DFT results

1. MoCo2Pt (space group I-4m2): r2SCAN meta-GGA dNN(Co–Pt) 2.63 Å, dNN(Mo–Co) 2.63 Å
2. Pt5Cu3 (space group R-3m): r2SCAN meta-GGA dNN(Pt–Cu) 2.70 Å, Pt–Pt nearest-neighbor distance 2.70 Å
3. Na2Pt(SeO3)2 (space group C2/m): r2SCAN meta-GGA dNN(Se–O) 1.65 Å, dNN(Pt–O) 2.02 Å, dNN(Na–O) 2.28 Å
4. Cs3NaIn2Br6 (space group C2/m): r2SCAN+rVV10 dNN(Na–Br) 3.05 Å, dNN(In–Br) 3.30 Å, dNN(Cs–Br) 3.52 Å
5. La2Ge2Se (space group R-3m): r2SCAN+rVV10 Ge–Ge nearest-neighbor distance 2.52 Å, dNN(La–Se) 3.12 Å
6. Fr2VCl6 (space group I4/mmm): r2SCAN+U+rVV10 dNN(V–Cl) 2.32 Å, dNN(Fr–Cl) 3.62 Å
7. CeCu2Si2 (space group I4/mmm): r2SCAN meta-GGA dNN(Cu–Si) 2.40 Å, dNN(Ce–Si) 3.12 Å
8. MgTaPd4 (space group C2/m): r2SCAN meta-GGA dNN(Ta–Pd) 2.75 Å, dNN(Mg–Pd) 2.76 Å, Pd–Pd nearest-neighbor distance 2.76 Å
9. Pd4AuGaP (space group P4/mmm): r2SCAN meta-GGA dNN(Pd–P) 2.42 Å, dNN(Au–Ga) 2.78 Å
10. Sc3PtGe3 (space group C2/m): r2SCAN meta-GGA dNN(Pt–Ge) 2.45 Å, Ge–Ge nearest-neighbor distance 2.49 Å, dNN(Sc–Ge) 2.75 Å
11. Zr2Co3Cu4 (space group Fmmm): r2SCAN meta-GGA Co–Co nearest-neighbor distance 2.34 Å, Cu–Cu nearest-neighbor distance 2.39 Å, dNN(Zr–Cu) 2.76 Å
12. CsRhF5 (space group Imma): r2SCAN meta-GGA dNN(Rh–F) 1.89 Å, dNN(Cs–F) 3.00 Å